Computed values

Formula  Space group  System  Method  Remark  Result
the reaction CHOH* → COH* + H* on N/Ti-terminated TiN(100)  -  -  harmonic transition-state theory on rev-vdW-DF2  this method missed its lab check on barriers  log10 of the forward rate constant in s⁻¹ (200 °C) 1.6; log10 of the forward rate constant in s⁻¹ (300 °C) 3.7; log10 of the forward rate constant in s⁻¹ (400 °C) 5.2; log10 of the backward rate constant in s⁻¹ (300 °C, per site at unit coverages) 11.0
fluorine interstitial (F_i) in a-In-Ga-Zn-O with In:Ga:Zn = 2:3:1  -  at a site where it rests at charge -1 as a fluoride ion, with F bonded to Zn at 1.99 Å, In at 2.22 Å, Fermi level at the conduction band minimum, against ½F2  r2SCAN  a learned potential made the glass; not checked against measurements; one site in one model  formation energy (charge -1) -3.08 eV
oxygen vacancy near the interface between amorphous Al₂O₃ and ZnO(11-20)  -  0.5 Å into the amorphous Al2O3 from interface 1, total charge +2, reaction: H in the O vacancy + H on a nearby anion → the vacancy + H2  r2SCAN  one path at one site in one model; the products have a lower arrangement; only H's modes are counted; not checked against measurements  zero-point correction to the forward barrier (with hydrogen) -0.130 eV; zero-point correction to the forward barrier (with deuterium) -0.092 eV; zero-point correction to the reverse barrier (with hydrogen) -0.053 eV; zero-point correction to the reverse barrier (with deuterium) -0.038 eV; zero-point correction to the reaction energy (with hydrogen) -0.076 eV; zero-point correction to the reaction energy (with deuterium) -0.054 eV
the gas-phase reaction ZnMe(OAc) → ZnMe + OAc  -  -  a collision-limit estimate on PBE0-D3(BJ)  not checked against measurements  log10 of an upper bound on the high-pressure rate constant in s⁻¹ (200 °C) -28.2; log10 of an upper bound on the high-pressure rate constant in s⁻¹ (300 °C) -20.1; log10 of an upper bound on the high-pressure rate constant in s⁻¹ (400 °C) -14.4
amorphous In-Ga-Zn oxide (In:Ga:Zn = 1:3:6)  -  O atom (bonded to 2 Ga and 1 Zn at 1.84 to 2.02 Å), defect-free, quenched sample 3  r2SCAN  such values missed their lab check; a learned potential made the glass  quadrupole coupling C_Q of ¹⁷O 5.42 MHz; field-gradient asymmetry η 0.27
monoclinic HfO2  P21/c  interstitial Cu, charge -1, atom: Hf with 7 O at 2.09 to 2.31 Å and 1 Cu at 2.54 Å, 2.5 Å from the defect  r2SCAN  -  Bader charge of Hf (ground state) 2.46 e; change in the Bader charge of Hf (from the perfect crystal) -0.20 e
reaction H2* → 2 H* on N-terminated ε-TaN(10-11)  -  -  harmonic transition-state theory on optB88-vdW//rev-vdW-DF2  the same calculation in rev-vdW-DF2 missed its lab check on barriers; it probably has a faster way to split; no saddle, as the path falls straight to the products; a reactant or product has no intact minimum  log10 of the backward rate constant in s⁻¹ (300 °C, per site at unit coverages) 2.2
F at the coincidence interface of W(001) with TiN(001)  -  substituting on the most open W site, one solute atom per 0.80 nm², matched at 8:9 surface cells, rotated by 45°, TiN strained by -0.2% and -0.2%  r2SCAN  not checked against measurements; an idealized interface, with no sites tried inside the TiN; the solute relaxes over 1 Å off that site  segregation energy from a substitutional site in bulk W (negative if bound) -2.73 eV